- wurtzite AlN (P63mc), B on Al's site next to interstitial H, charge 0, spin 1/2, about Cs symmetry, nucleus: Al with 4 N at 1.88 to 1.92 Å and 1 B at 2.46 Å, 2.46 Å from the atom with the most spin, mean of 2 alike: DD-PBE0 on HSE06 geometries (remark: this charge is never the stable one) ²⁷Al quadrupolar coupling constant -2.21 MHz, spin density integrated over the atom's Voronoi cell 0.059 electrons